Simulation summary

Zr₆Cr in R3̄, rhombohedral
functional: GGA-PBEsol
atomic volume: 20.4 Å^3/atom